DFT results

[r2SCAN meta-GGA] rhombohedral InSbTe2 in R-3m, No. 166: crystallographic density D_x = 6.36 g/cm³, atomisation energy per atom = 2.57 eV/atom, density of states at the Fermi level = 0.034 per eV per atom
[r2SCAN meta-GGA] triclinic barium metaphosphate in P1, No. 1: crystallographic density D_x = 3.59 g/cm³, energy above the lowest-energy combination of other phases = 14 meV atom⁻¹; vs experiment: BaP2O6 (amorphous): density 3.66 g/cm³ (melt-quenched glass)
[r2SCAN meta-GGA] orthorhombic calcium metaplumbate in Pnma, No. 62: crystallographic density D_x = 7.17 g/cm³, energy above the lowest-energy combination of other phases = 17 meV atom⁻¹, atomisation energy per atom = 4.63 eV/atom
[r2SCAN meta-GGA] ZnNi(CN)4 in Pccm: crystallographic density D_x = 2.14 g/cm³, atomisation energy per atom = 5.41 eV/atom